r2SCAN+rVV10 on rev-vdW-DF2 geometries run on clean Al(111), ordered monolayer of the phosphonic acid C6H2F5O3P (R-PO(OH)2 → RPO3H* + ½ H2, R = pentafluorophenyl), 3.63 molecules per nm², 2 per cell (remark: this kind of calculation missed its lab check; such changes were mostly too negative; a thicker slab binds a little more weakly) finished: work-function modification Δϕ due to the coating = -0.40 eV
rev-vdW-DF2 run on clean Ru(0001), band of the up-and-down vibration of H bonded to three Ru (one mode per cell) at the reacting site after the step Pt(MeCp)Me3 → C9H15Pt* + H* (Pt(MeCp)Me3 dissociates at a C-H bond of the ring's methyl), 1.0 nm² cell (remark: such values missed their lab check in r2SCAN+rVV10; the product may have lower forms) finished: harmonic frequency = 1087 1/cm
r2SCAN on r2SCAN+rVV10 geometries run on clean RuAl(110) surface, surface Ru atom (bonded to H, 6 Al and 4 Ru, and to C and Pt of the adsorbate; 0.3 Å above the adsorbate-free surface's top heavy atom) beside intact adsorbed Pt(MeCp)Me3, coverage 1.00 per nm² (remark: partly dissociated, with a bond stretched by over 18%; at best metastable, as a reacted form is lower) finished: ground-state q_Bader(Ru) = -1.34 e, final-state Bader charge of Ru, including the core-hole charge = -1.24 e
LAK with a full core hole on r2SCAN geometries run on amorphous In-Ga-Zn-O (In:Ga:Zn = 1:2:1), O atom (neighbours Ga at 1.85 Å (which has 4 O), Ga at 1.87 Å (4 O), Zn at 1.94 Å (3 O); 2.62 Å from the defect) at an O vacancy (charge 0; the missing O was bonded to 2 In, 1 Ga and 1 Zn; nearest metals Zn at 1.7 Å, In at 2.1 Å, In at 2.1 Å, Ga at 2.5 Å and In at 3.3 Å), 1 eV broadening, energy scale calibrated to ZnO's measured peak (remark: not checked against measurements; a learned potential made the glass) finished: O K-edge XAS peak cross-section (1st of 4 peaks) = 1.04 Mb, σ_abs at O K-edge peak 2 of 4 = 0.98 Mb, absolute height of the 3rd of 4 oxygen K-edge absorption peaks = 0.35 Mb, cross section at the 4th of 4 maxima in the O K-edge XANES = 0.43 Mb
r2SCAN ΔSCF on r2SCAN+rVV10 geometries run on hydroxyl-covered monoclinic HfO2(-111) with OH densities of 2.3 nm⁻² (terminal) and 2.3 nm⁻² (bridging), C atom (in C2H6HfN; bonded to 3 H and N; one of 2 alike) of the adsorbed product of the step O-H* + (O)2Hf(NMe2)2* → (O)3Hf(NMe2)* + HNMe2 (earlier: Hf(NMe2)4 binds at O-H and loses NMe2 as HNMe2, then the grafted group loses NMe2 as HNMe2 to another O-H), coverage 0.76 per nm² (remark: not checked against measurements; the product may have lower forms) finished: C 1s binding-energy shift relative to gas-phase Hf(NMe2)4 (C bonded to 3 H and N), averaged over 8 atoms of this kind = -0.46 eV, ΔBE_initial(C 1s) vs. C bonded to 3 H and N in gas-phase Hf(NMe2)4, 8-atom mean = 0.16 eV, relaxation part of the C 1s core-level binding-energy shift relative to C with 3 H and N neighbors in isolated gas-phase tetrakis(dimethylamino)hafnium, averaged over 8 such atoms = -0.62 eV
r2SCAN+rVV10 run on H-covered AlN(000-1), neutral Y atom on Al's site, H on three top atoms in four, 1.00 nm² cell (remark: its k-points omit Γ, so the gap may be too wide) finished: energy of the highest occupied slab level, Y in the second atomic layer, vacuum-referenced = -4.06 eV, LUMO of the slab with Y in the second atomic layer vs. vacuum = -0.70 eV
HSE06 on r2SCAN+rVV10 geometries run on wz-ZnO:Li,Al with 4.17% Li and 4.17% Al as percentages of all cation sites, stress-free, one quasi-random Zn44Li2Al2O48 cell, uniform polarization reversal through the layered hexagonal structure (remark: not checked against measurements) finished: energy barrier for polarization reversal = 118.7 meV per formula unit
rev-vdW-DF2 run on CO adsorbed on Ir(100), 1.19 nm² cell finished: Φ at 0.8 adsorbates per nm² = 5.89 eV, average net Bader charge on each adsorbate at 0.8 nm^-2 = -0.13 e, Φ at 3.4 adsorbates per nm² = 6.12 eV, average net Bader charge on each adsorbate at 3.4 nm^-2 = -0.13 e, Φ at 6.7 adsorbates per nm² = 6.39 eV, average net Bader charge on each adsorbate at 6.7 nm^-2 = -0.13 e
DFT-HSE06 run on zinc-blende Si0.5Ge0.5, Tc atom occupying a Si lattice site (Tc(Si)), an ordered alloy, charge 0, spin 1/2, about D2d symmetry, nucleus: Si with 4 Ge at 2.40 Å, 7.85 Å from the atom with the most spin, mean of 8 alike finished: Voronoi spin population of the atom = -0.001 electrons, net p-electron spin within the atom's projector augmented-wave sphere = -0.001 electrons
rev-vdW-DF2 run on Br substitutional at the Se site of freestanding single-layer InSe (remark: such values missed their lab check) finished: (+/−) charge transition level above the VBM = 1.43 eV, (+/−) charge transition level below the CBM = 0.03 eV, (+1/-1) transition level referenced to vacuum = -4.72 eV
r2SCAN+rVV10 run on alpha-cristobalite SiO2 (101) surface carrying 4.9 × 10¹⁴ single silanols/cm², band of the O-H stretch of weakly hydrogen-bonded OH bonded to Si (the lower in wavenumber of 2 such; one mode per cell) at the reacting site before the step O-H* + SiH2I2 → O-SiH2I* + HI, 1.6 nm² cell (remark: not checked against measurements) finished: IR intensity per cell with the field normal to the surface = 18 km/mol
B2GP-PLYP-D3(BJ)//ωB97X-D3(BJ) run on gas-phase ion-pair formation e⁻ + Co(CO)(NO)(PMe3) → Co(CO)(PMe3)⁺ + NO⁻ + e⁻ (remark: not checked against measurements) finished: thermochemical reaction threshold ΔE(0 K) = 7.14 eV
rev-vdW-DF2 run on Si(100)-(2×1)-H phase with all dimers doubly occupied as H–Si–Si–H, band of the C-C stretch of CH3 bonded to C (mixed with the skeletal bend at C bonded to three C and Hf; 2 modes per cell) at the reacting site after the step Si-H* + Hf(MeCp)2Me(OMe) → Si-Hf(MeCp)2(OMe)* + CH4, 1.2 nm² cell (remark: the product may have lower forms) finished: intensity-weighted harmonic frequency ΣI_iω_i/ΣI_i = 626 1/cm
DFT-HSE06 run on rutile germanium(IV) oxide (space group P4_2/mnm), Rh atom occupying a Ge lattice site (Rh(Ge)), charge 0, spin 1/2, about D2h symmetry, nucleus: Ge with 6 O at 1.86 to 1.91 Å, 3.45 Å from the atom with the most spin, mean of 4 alike (remark: the isotropic part lacks core polarization) finished: a_iso(⁷³Ge) = 1.73 MHz, uniaxial part (A∥ − A_iso)/2 of the Ge-73 hyperfine tensor = -0.02 MHz
DFT-PBEsol run on Re_4 on clean β-Mo2N(001), lowest flat-lying form finished: shortest Re-Re distance in the cluster = 2.41 angstrom, d_min to surface N = 2.01 angstrom, Bader charge transfer from the cluster to the support (positive when the cluster loses electrons) = -0.35 e, total Hirshfeld spin moment of the cluster = 0.0 μB, cluster adhesion energy referenced to the unrelaxed gas-phase cluster in its supported shape (positive means bound) = 13.55 eV
rev-vdW-DF2 on r2SCAN+rVV10 geometries run on Al3O3N in non-crystalline form, reaction Al-N + NH3 → Al-NH2 + H-N of one molecule with one Al-N bond, at one 1.91 Å bond picked as typical, with the attacked Al bonded to 1 O and 3 N, and the leaving N to 4 Al at angles of 87°, 113° and 114° to the bond (remark: barely checked against measurements; a learned potential made the glass; other bonds change too; probably about 0.2 eV too low, to judge by coupled cluster on molecules; the search is unsure in glasses with a metal; includes the molecule's move from another atom, where it may react more easily; the attacked bond doesn't fully break) finished: activation energy relative to the molecule's lowest-energy state next to the bond = 1.54 eV